{"formula": "Ir2InGa", "sg": "P4/mmm", "xc": "optB86b-vdW", "N(E) within ~0.2 eV of EF [states/eV per atom]": 0.319}
{"formula": "Ta₃S₂", "sg": "I4/mmm", "xc": "rVV10", "N(E) within ~0.2 eV of EF [states/eV per atom]": 0.461, "isotropic shear modulus μ (Hill approximation) [GPa]": 53.63, "modulus of elasticity (Hill average) [GPa]": 131.3, "elastic constant C11 [GPa]": 299.0, "elastic constant C12 [GPa]": 98.82, "elastic constant C13 [GPa]": 20.89}
{"formula": "TaNbWMo", "sg": "I4/mmm", "case": "-0.5% biaxial strain parallel to (001)", "xc": "DFT-r2SCAN", "N(E) within ~0.2 eV of EF [states/eV per atom]": 0.627, "strain energy per atom [meV/atom]": 1.089, "mean in-plane normal stress in the tension-positive convention [GPa]": -2.067}
{"formula": "TaNi2In", "sg": "Fm-3m", "xc": "DFT-r2SCAN", "N(E) within ~0.2 eV of EF [states/eV per atom]": 0.526, "mean carrier speed at the Fermi energy [10⁵ m/s]": 3.924}